Calculated properties

low-cristobalite SiO2 (101) facet terminated by single silanols at 4.9/nm², S atom (in C7H12HfNS; bonded to H and Hf; accepting an H bond from O, donating an H bond to O) of the adsorbed product of the step O-Hf(C5H5)(NMe2)2* + H2S → O-Hf(C5H5)(NMe2)(SH)* + HNMe2 (earlier: HfCp(NMe2)3 binds at O-H and loses NMe2 as HNMe2), adsorbed at an areal density of 0.61/nm² by r2SCAN+rVV10 (remark: the product may have lower forms) => bond length S-H 1.35 Å, bond length S-Hf 2.47 Å, hydrogen-bond length from H to its acceptor (accepted from O) 2.21 Å, hydrogen-bond length from H to its acceptor (donated to O) 2.23 Å, height above the adsorbate-free surface's top heavy atom 2.2 Å
reduced-density amorphous InGaZnO4 (ρ = 5.24 g cm⁻³), Ga atom (bonded to 4 O; 2.87 Å from the defect) at interstitial H (charge -1; as a hydroxyl; nearest metals Ga at 2.5 Å, In at 2.6 Å, In at 2.9 Å, Ga at 2.9 Å and In at 3.0 Å) by HSE06 on r2SCAN geometries (remark: such values missed their lab check; a learned potential made the glass; metals trap two of the electrons, and in HSE06 such forms are almost never as stable as charge +1; includes a lasting rearrangement of the glass) => quadrupole coupling C_Q of ⁷¹Ga 8.9 MHz
amorphous Si3N4 with surface densities of 4.3 NH2 and 4.3 NH per nm², reaction N-H* + HfCp(NMe2)3 → N-Hf(C5H5)(NMe2)2* + HNMe2 (HfCp(NMe2)3 = (cyclopentadienyl)tris(dimethylamido)hafnium) at a full inhibitor layer of butyltrihydroxysilane (bound by Si(nBu)(OH)3 + NH2* → SiC4H11O3* + NH3; 3.4 per nm²), less one molecule per cell,, simulation cell cross-section 1.16 nm² by HSE06-D3(BJ)//r2SCAN+rVV10 (remark: not checked against measurements; an unconfirmed saddle; its edge-sharing tetrahedra may be unusually reactive; one patch of a glass that a learned potential made; the reference layer relaxed to a lower form; the slab has a lower form) => transition-state energy (relative to the separated reactants) 1.14 eV, activation barrier (from the adsorbed state) 2.30 eV, shift of the transition-state energy by the inhibitor (inhibited less uninhibited surface, each at its best site) 1.73 eV
complexation equilibrium [PtCl3(OH)(H2O)2] + H⁺ + Cl⁻ ⇌ [PtCl4(H2O)2] + H2O in aqueous medium by r2SCAN-D4/SMD//B3LYP-D4 with 12 explicit outer waters (remark: not checked against measurements, and ωB97M-V/SMD's mean absolute error on binding constants is 1.8 log units) => log10 of the equilibrium constant at 25 °C 1.6
B-Ta2O5, platinum replacing tantalum by hybrid DFT (HSE06) => emission width at 300 K (electron capture at charge 0) 0.73 eV
monoclinic HfO2, strontium replacing hafnium by r2SCAN with HSE06 band edges + a polaron self-interaction correction (remark: such peaks were too low in GaN) => emission peak if radiative (electron capture at charge -1) 2.97 eV
zinc-blende InP (F-43m), As on In's site by DD-RSH-CAM => emission width at 300 K (electron capture at charge +2) 0.27 eV
h-BN-like ZnO with 41.7% Cd substitution on the cation sublattice, layers constrained to be planar, no applied stress, one SQS realization with cell contents Zn28Cd20O48 by r2SCAN+rVV10 => mean Bader charge of Zn 1.30 e, mean Bader charge of Cd 1.23 e, mean Bader charge of O -1.27 e
F-covered monoclinic ZrO2(-111), 18.0 F atoms/nm², ligand transfer F* + GaCl3 → Cl* + GaFCl2, which hands Cl to a top Zr atom (originally bonded to 5 F and 3 O), 1.33 nm^2 surface supercell by transition-state theory on rev-vdW-DF2//r2SCAN+rVV10 (remark: r2SCAN+rVV10 missed its lab check on barriers; a higher saddle may lie on the way; a lower path may exist; other bonds change too; the barrier may be largely the molecule's release from another site; the products lie above the transition state; the starting site has a lower form; the surface is metastable, as it has a lower form) => log10 of the rate of crossing the barrier in s⁻¹ (from the gas at 1 Torr, per free site, 150 °C) -0.8, log10 of the rate of crossing the barrier in s⁻¹ (from the gas at 1 Torr, per free site, 250 °C) -0.5, log10 of the rate of crossing the barrier in s⁻¹ (from the gas at 1 Torr, per free site, 350 °C) -0.3, log10 of the rate constant of crossing the barrier in s⁻¹ (from the adsorbed state, 150 °C) 3.8, log10 of the rate constant of crossing the barrier in s⁻¹ (from the adsorbed state, 250 °C) 5.5, log10 of the rate constant of crossing the barrier in s⁻¹ (from the adsorbed state, 350 °C) 6.6
Cl adsorbed on Ir(100), 1.7 Cl/nm², most stable site by rev-vdW-DF2 (remark: the real surface reconstructs, unlike this one) => vibrational frequency of Cl in the fixed host (lowest of three modes) 95 cm⁻¹, vibrational frequency of Cl in the fixed host (middle of three modes) 190 cm⁻¹, vibrational frequency of Cl in the fixed host (highest of three modes) 269 cm⁻¹
SiMe3Cl adsorbed on bare Si(100), with buckled dimers (p(2×2)), adsorbed as the whole molecule, 0.85 per square nanometre by RPBE-D3//r2SCAN+rVV10 (remark: the same calculation in r2SCAN+rVV10 missed its lab check; at best metastable, as a reacted form is lower in r2SCAN+rVV10) => adsorption energy (negative if bound) -0.53 eV
a bilayer of MoSSe (Se-Mo-S from the bottom) on MoSSe (S-Mo-Se from the bottom) sliding from AbA BcB to AbA CaC stacking, sites lettered from the bottom, anions in capitals by DFT (LDA) (remark: not checked against measurements; the LDA lacks long-range dispersion) => interlayer binding energy 12.32 meV/Å²
bond scission of adsorbed CH2NH2 that gives CH2NH* and H* on tungsten (110) by RPBE//rev-vdW-DF2 => activation barrier from the adsorbed reactant 1.03 eV
zinc–zirconium neutral-atom pair in isolation, lowest electronic state found, positive when Zr carries the partial positive charge by scalar-relativistic r2SCAN => dipole moment (0.3 Å apart) 2.23 D, dipole moment (0.35 Å apart) 2.49 D, dipole moment (0.4 Å apart) 2.81 D, dipole moment (0.45 Å apart) 3.94 D, dipole moment (0.5 Å apart) 3.24 D, dipole moment (0.6 Å apart) 4.38 D
amorphous Ga2O3, O atom (neighbours Ga at 1.85 Å (which has 5 O), Ga at 1.88 Å (4 O), Ga at 1.90 Å (4 O); 2.42 Å from the defect) at an O vacancy holding one H (charge -1; as H on metal; the missing O was bonded to 4 Ga; nearest metals Ga at 1.9 Å, Ga at 2.1 Å, Ga at 2.2 Å, Ga at 2.3 Å and Ga at 3.2 Å) by r2SCAN ΔSCF (remark: not checked against measurements; a learned potential made the glass; metals trap two of the electrons, and in HSE06 such forms are almost never as stable as charge +1; without the cell's charged background, about 0.2 eV higher per unit of positive charge) => core-level O 1s binding-energy shift (relative to its element's mean in the defect-free film) 0.50 eV
H⁻ + As(O)H⁺ (rearranged) ion-pair channel of gas-phase As(O)H2 under electron impact by ωB97M-V//ωB97X-D3(BJ) (remark: not checked against measurements) => thermochemical threshold energy at 0 K 8.92 eV
AlN, silicon replacing nitrogen, overall spin moment 3 μB when the defect charge is +2, 2 μB when it is +1 by DFT (r2SCAN) (remark: the spin is unsure; such values missed their lab check) => relaxation energy (charge +2, from the geometry of charge +1) 0.67 eV, Huang Rhys factor (charge +2, from the geometry of charge +1) 13, effective phonon energy (charge +2, along the +2/+1 configuration coordinate) 42 meV, relaxation energy (charge +1, from the geometry of charge +2) 0.72 eV, Huang Rhys factor (charge +1, from the geometry of charge +2) 14, effective phonon energy (charge +1, along the +2/+1 configuration coordinate) 42 meV
Mo(CH3)F5 on Mo(111) by RPBE//rev-vdW-DF2 (remark: the same calculation in rev-vdW-DF2 missed its lab check) => formation energy (against Mo(s), CH4(g), HF(g) and H2(g)) -2.62 eV
amorphous Al2O3 with 7.2 OH groups/nm², C atom (in C12H33HfN4; bonded to 3 H and C; 1.1 Å above the adsorbate-free surface's top heavy atom) of reacted Hf(NEtMe)4 (turned into C12H33HfN4 (with H from the slab, on O)), adsorbed at an areal density of 0.45/nm² by r2SCAN ΔSCF on r2SCAN+rVV10 geometries (remark: its lab check passed, but had no case like this; one small patch, and a learned potential made the glass; the surface is metastable, as it has a lower form; other products may be lower) => core-level C 1s binding energy (from the vacuum level of the adsorbate-free surface, calibrated to one measured line) 290.45 eV
nonpolar layered hexagonal Al0.75Sc0.25N in which the layers are held flat, magnesium substitutes for 18.8% of the cations and 6.25% of the nitrogen sites are left empty to compensate, no applied stress, one SQS realization with cell contents Al27Sc12Mg9N45 by DFT (LDA) (remark: not checked against measurements) => lattice constant a 3.428 Å, lattice constant c 4.246 Å
step in which adsorbed CH3C(O)2CHC(CH2)O and adsorbed O react to give adsorbed CH3C(O)2CHC(CH)O and adsorbed OH on Ru(10-11) by RPBE//rev-vdW-DF2 (remark: close to its periodic image, so may depend on the cell's size) => activation barrier from the separately adsorbed reactants 1.82 eV
non-crystalline In–Ga–Zn oxide with [In]:[Ga]:[Zn] = 3:1:1, O atom (bonded to 4 In; 3.82 Å from the defect) at interstitial H (charge +1; as a hydroxyl; nearest metals In at 2.4 Å, In at 2.5 Å, In at 2.6 Å, Ga at 3.1 Å and In at 3.1 Å) by DFT (r2SCAN) (remark: such values missed their lab check; a learned potential made the glass) => quadrupole coupling C_Q of ¹⁷O 2.58 MHz, field-gradient asymmetry η 0.63
an adlayer of atomic N on Si-terminated IrSi(011) (axes b < a < c), 1.57 nm² cell by rev-vdW-DF2 (remark: not checked against measurements; the surface itself rearranges; the thin slab's top layer has slid) => mean formation energy per adsorbate (10.8 per nm², against N2(g)) 0.65 eV
interstitial C inside the layer in free-standing monolayer 1T-SnS2 by dielectric-dependent range-separated hybrid r2SCAN (remark: such values missed their lab check) => transition level above valence band (+2/+1) 1.87 eV, transition level below conduction band (+2/+1) 1.71 eV, transition level relative to the vacuum level (+2/+1) -6.15 eV
B-doped zinc-blende Al0.75Sc0.25N (4.17% of cations replaced), no applied stress, one SQS realization with cell contents Al34Sc12B2N48 by DFT (PBEsol) (remark: not checked against measurements) => energy relative to the wurtzite phase 86.6 meV per formula unit
gaseous GaMe(OtBu), name: (tert-butoxo)(methyl)gallium by ωB97X-D3(BJ) => Hirshfeld charge on the Ga atom 0.36 e, Hirshfeld charge on the methyl ligand -0.11 e, Hirshfeld charge on the tert-butoxo ligand -0.25 e, Hirshfeld spin population on the Ga atom 0.67, Hirshfeld spin population on the methyl ligand 0.19, Hirshfeld spin population on the tert-butoxo ligand 0.14
gas-phase reaction InCpMe2 → InMe2 + Cp by a collision-limit estimate on ωB97M(2)//PBE0-D3(BJ) (remark: not checked against measurements) => log10 of an upper bound on the high-pressure rate constant in s⁻¹ (200 °C) -9.3, log10 of an upper bound on the high-pressure rate constant in s⁻¹ (300 °C) -4.2, log10 of an upper bound on the high-pressure rate constant in s⁻¹ (400 °C) -0.7
gaseous Ir(Me-amd)(CO)2, name: dicarbonyl(N,N'-dimethylacetamidinato)iridium by ωB97M-V without VV10//ωB97X-D3(BJ) (remark: not checked against measurements) => mean static electronic polarizability 19.9 Å³
Os2Al3-type Ru2Al3(110) / 4 atomic planes of hcp Ru(0001) / Os2Al3-type Ru2Al3(110) junction, stacking sequence from the bottom, 3:15:3 surface-cell match, coherency strain at most 2.3%, relative azimuthal rotation of close-packed rows between neighbours 25° then 25° by DFT (r2SCAN) (remark: an idealized interface) => interlayer spacing (between the Ru and the upper Ru2Al3) 2.31 Å, shortest Ru-Al distance (between the Ru and the upper Ru2Al3) 2.46 Å, shortest Ru-Ru distance (between the Ru and the upper Ru2Al3) 2.51 Å
electron-impact fragmentation of RhOF gas into the cation RhF⁺ and the atomic anion O⁻ by r2SCAN-D4//ωB97X-D3(BJ) (remark: not checked against measurements) => thermochemical threshold energy at 0 K 12.05 eV
non-crystalline In–Ga–Zn oxide with [In]:[Ga]:[Zn] = 4:2:3, Ga atom (bonded to 5 O; 3.45 Å from the defect) at an O vacancy holding two H (charge +2; as one H on metal and a hydroxyl; the missing O was bonded to 3 In; nearest metals In at 2.0 Å, In at 2.2 Å, In at 2.2 Å, Ga at 3.0 Å and Zn at 3.1 Å) by HSE06 on r2SCAN geometries (remark: such values missed their lab check; a learned potential made the glass) => quadrupole coupling C_Q of ⁷¹Ga -9.0 MHz
clean copper (111) surface, full inhibitor layer of (dimethylamino)dimethyl(octyl)silane (bound by SiMe2(nOct)(NMe2) → SiC12H28N* + ½ H2), 1.48 nm² slab cell, inhibitor loading 1.3 molecules/nm² by RPBE//r2SCAN+rVV10 (remark: r2SCAN+rVV10 missed its lab check on layers' densities and losses) => mean reaction energy per molecule 2.29 eV, reaction energy of putting back the most weakly held molecule 2.30 eV